Calculated properties

When rhombohedral CdPbO3 in R-3 is calculated with rSCAN, the calculated Eg^dir is 0.382 eV.
We ran LAK on tetragonal Sr3AsClBr2 in P4/mmm and found that its calculated Eg^dir is 1.962 eV.
When trigonal SnSeO in P3_1 is calculated with DFT-r2SCAN, the calculated Eg^dir is 1.732 eV.
We ran HSEsol on monoclinic PbSe3 in P2_1/m and found that its calculated Eg^dir is 0.524 eV.
We ran DFT-HSE06 on hexagonal Ba4Ta2O9 in P6_3/m (under uniaxial strain of +2.4% in the [1-100] direction, other dimensions fixed) and found that its calculated Eg^dir is 5.552 eV.
We ran DFT-HSE06 on tetragonal GaAlSe2 in I4/mcm (biaxially strained by +1.5% in the (001) plane) and found that its calculated Eg^dir is 0.765 eV, its strain energy Es is 1.877 meV atom⁻¹ and its mean in-plane stress (negative in compression) is 0.866 GPa.
When monoclinic InGa3Al4N2Sb6 in Cm is calculated with DFT-HSE06, the calculated Eg^dir is 0.264 eV.
We ran B3PW91 on orthorhombic SiI3F in Pnma (at a pressure of 4.5 GPa) and found that its calculated Eg^dir is 4.156 eV.
When trigonal Ca3Sc3Si2TaO14 in P321 is calculated with DFT (LDA), the calculated Eg^dir is 4.415 eV.
We ran rMS-RPBEl on monoclinic Cd2Bi2O7 in C2/m (remark: doubtful: the gap is so narrow that the bands may be crossed or inverted) and found that its calculated Eg^dir is 0.480 eV.
We ran HSE06@PBE on monoclinic Cd2HgZnS4 in Pm (biaxially strained by -3% in the (001) plane) and found that its calculated Eg^dir is 1.712 eV.
We ran DFT-HSE06 on trigonal Zn2Hg2SSe3 in P3m1 and found that its calculated Eg^dir is 0.799 eV.
When tetragonal CuInBr4 in I-4 is calculated with optB88-vdW (remark: doubtful: it relaxed to a cell whose proportions differ from the given one's by over 8%), the calculated Eg^dir is 0.949 eV.
We ran DSH on ZrS2 in P63mc (+0.5% biaxial strain in the (0001) plane) and found that its calculated Eg^dir is 2.730 eV.
We ran DFT-HSE06 on monoclinic Ba2LaTaO6 in C2/m and found that its calculated Eg^dir is 5.180 eV.
When monoclinic C8H4N2S2 in P2_1/c (at a pressure of 1.5 GPa) is calculated with r2SCAN+D3(BJ), the calculated Eg^dir is 2.987 eV.